La6ReCl10 [P1] / r2SCAN+rVV10 / magnetic moment 0.00 Bohr magnetons per atom
tetragonal Cu$_{2}$BeSiSe$_{4}$ [I$\bar{4}$2m, tetragonal] / GW (G0W0 from r2SCAN) / calculated smallest direct gap 1.89 eV / VBM quasiparticle weight Z 0.73 / quasi-particle pole strength at the conduction band bottom 0.78 / calculated E$_{g}$ (with SOC) 1.84 eV / calculated smallest direct gap including spin–orbit coupling (SOC) 1.84 eV
MgCu2 [Fd-3m] / vdW-DF-cx / bulk modulus B 98 GPa; vs observed: bulk modulus = 88 GPa
tetragonal NaLi$_{3}$SiO$_{4}$ [I4$_{1}$/a, tetragonal], N at the O position, 16f site at (0.05, 0.42, 0.7), most favorable growth conditions for the defect / r2SCAN with HSE06 band edges / charge-state +1 formation energy (E$_{F}$ at the VB maximum) 0.52 eV
rutile TiO2 [P42/mnm], interstitial F, in the growth that favours it most / r2SCAN with HSE06 band edges / charge-state +1 formation energy (E$_{F}$ at the VB maximum) 1.17 eV
tetragonal strontium palladium gold germanide (Sr$_{2}$PdAu$_{3}$Ge$_{4}$) [P$\bar{4}$m2, tetragonal] / r²SCAN / C$_{44}$ 15.0 GPa
CrFeIr [P-6m2] / r2SCAN with spin–orbit coupling / magnetocrystalline anisotropy energy per unit volume 1.35 MJ/m³ / magnetocrystalline energy 0.17 meV per magnetic atom
RhIr2InB [P4/mmm] / r²SCAN / absolute value of the nuclear quadrupole coupling constant of boron 0.348 MHz / frequency of the uppermost B NQR line 0.174 MHz
amorphous Al0.7Nb0.3O1.8 on 4H-SiC / r²SCAN (remark: a learned potential made the glass) / mass density of the insulator 3.362 g/cm3 / optical permittivity of the dielectric 3.110
cobalt triphosphide skutterudite, Se at the P position / HSE06 (remark: further charges may be stable) / charge-state transition level (+1/-1) referenced to the VBM 0.10 eV / charge-state transition level (+1/-1) under the CBM 0.10 eV
trigonal ordered Cd$_{0.2}$Zn$_{0.8}$Te [P3m1, trigonal], electron carriers / HSE06 with spin–orbit coupling / maximum power factor divided by relaxation time at room temperature 1.6 ×10¹⁰ W/(m K² s) / maximum power factor divided by relaxation time at 600 K 9.4 ×10¹⁰ W/(m K² s) / maximum power factor divided by relaxation time at 900 K 29 ×10¹⁰ W/(m K² s)
monoclinic BaCoTeO$_{6}$ [C2, monoclinic] / r2SCAN+U / root-mean-square displacement of Ba along one axis at 0 K 0.038 angstrom / root-mean-square displacement of Co along one axis at 0 K 0.036 angstrom / root-mean-square displacement of Te along one axis at 0 K 0.030 angstrom / root-mean-square displacement of O along one axis at 0 K 0.056 angstrom
MoCr2Ir5 [Fmm2] / r2SCAN with spin–orbit coupling / chromium orbital moment m$_{orb}$ for S ∥ a 0.080 μ_B
hexagonal Sr-Mg-Zn compound Sr$_{2}$Mg$_{12}$Zn$_{7}$ [P$\bar{6}$, hexagonal], neutral vacancy on the Sr sublattice, Wyckoff position 1a at (0, 0, 0), Sr-rich limit / r²SCAN (remark: ends as another defect, in which one Mg atom has moved into the empty site) / defect formation energy 1.98 eV
tetragonal Zr-Au-Sn compound Zr$_{3}$Au$_{4}$Sn$_{4}$ [I$\bar{4}$2m, tetragonal], recoil-free γ-ray resonance absorption by gold-197 / r²SCAN / nuclear quadrupole splitting of Au 0.61 mm/s / principal component of the electric field gradient at the gold site 5.59 ×10²¹ V/m² / EFG asymmetry parameter η at the Au site 0.44
triclinic Pt-Ag-Au compound Pt$_{2}$Ag$_{2}$Au$_{5}$ [P$\bar{1}$, triclinic] / r²SCAN / principal component of the electric field gradient at the platinum site 2.12 ×10²¹ V/m² / EFG asymmetry parameter η at the Pt site 0.16
tetragonal Mg-Zr-Ir compound MgZrIr$_{2}$ [P4/mmm, tetragonal], recoil-free γ-ray resonance absorption by iridium-193 / r²SCAN / nuclear quadrupole splitting of Ir -2.30 mm/s / principal component of the electric field gradient at the iridium site -14.9 ×10²¹ V/m² / EFG asymmetry parameter η at the Ir site 0.00
tetragonal praseodymium iron silicide (PrFe$_{2}$Si$_{2}$) [I4/mmm, tetragonal] / r²SCAN / spin-wave stiffness 436 meV Å² / exchange stiffness 11 pJ/m
tetragonal Fe-Co compound Fe$_{4}$Co$_{5}$ [I4/mmm, tetragonal] / r²SCAN / hyperbolic window width 0.00 eV
MnCo3 [P4/mmm] / r2SCAN with spin–orbit coupling / μ$_{orb}$ of Mn (spins ∥ c) 0.013 μ_B / manganese orbital moment m$_{orb}$ for S ∥ a 0.016 μ_B
orthorhombic barium indium aluminum telluride (Ba$_{2}$InAlTe$_{5}$) [Cmc2$_{1}$, orthorhombic] / r2SCAN+rVV10 / root mean square displacement (RMSD) of Al along the crystallographic a axis at 298 K 0.110 angstrom / rms displacement of Al along the b axis at 298 K 0.127 angstrom / rms displacement of Al along c at 298 K 0.116 angstrom / root mean square displacement (RMSD) of Te along the crystallographic a axis at 298 K 0.123 angstrom / rms displacement of Te along the b axis at 298 K 0.126 angstrom / rms displacement of Te along c at 298 K 0.120 angstrom
tetragonal Ti-Mn-Cu compound Ti$_{3}$Mn$_{2}$Cu [P4/mmm, tetragonal] / r²SCAN / Curie temp. 1180 K / magnetic transition temperature from mean-field theory (MFT) 1550 K / Curie–Weiss temperature 1550 K / spin-wave bandwidth 481 meV
monoclinic Sr-Pd-Au compound Sr$_{8}$Pd$_{2}$Au [C2/m, monoclinic] / r²SCAN / absolute value of the nuclear quadrupole coupling constant of gold 113 MHz / frequency of the uppermost Au NQR line 60.4 MHz
MgCd2S3 [Imm2] / r²SCAN / polaron-renormalised hole mass 1.2 mₑ
hexagonal Sr-Au-Ga compound SrAuGa [P$\bar{6}$m2, hexagonal], recoil-free γ-ray resonance absorption by gold-197 / r²SCAN / nuclear quadrupole splitting of Au 4.02 mm/s / principal component of the electric field gradient at the gold site 37.9 ×10²¹ V/m² / EFG asymmetry parameter η at the Au site 0.00
tetragonal magnesium iridium gallium silicide (Mg$_{2}$Ir$_{5}$GaSi$_{2}$) [P4/mbm, tetragonal] / r²SCAN / visible transmittance T$_{vis}$ at a film thickness of 10 nm 29 %
La3AuSnSe7 [P63] / r2SCAN+rVV10 / principal component of the electric field gradient at the gold site 36.1 ×10²¹ V/m² / EFG asymmetry parameter η at the Au site 0.00
orthorhombic copper gold germanide (Cu$_{6}$AuGe$_{2}$) [Immm, orthorhombic] / r²SCAN / principal component of the electric field gradient at the gold site -14.6 ×10²¹ V/m² / EFG asymmetry parameter η at the Au site 0.33 / absolute value of the nuclear quadrupole coupling constant of gold 194 MHz / frequency of the uppermost Au NQR line 98.5 MHz
Fe$_{0.85}$B$_{0.15}$ amorphous alloy / r²SCAN (remark: a learned potential made the glass) / tensile modulus 145.922 GPa
hexagonal Ti-Mn-Ga compound Ti$_{3}$Mn$_{2}$Ga$_{3}$ [P$\bar{6}$2m, hexagonal] / r²SCAN / spin-wave stiffness 1690 meV Å² / exchange stiffness 20 pJ/m
tetragonal Fe$_{2}$B(001) on 4H SiC(11$\bar{2}$0) / r2SCAN+rVV10 / minimum interfacial distance 1.58 angstrom / interface dipole 0.80 eV
Ba6Pt3Au [P21/m] / r²SCAN / principal component of the electric field gradient at the gold site -5.92 ×10²¹ V/m² / EFG asymmetry parameter η at the Au site 0.18 / absolute value of the nuclear quadrupole coupling constant of gold 78.2 MHz / frequency of the uppermost Au NQR line 39.3 MHz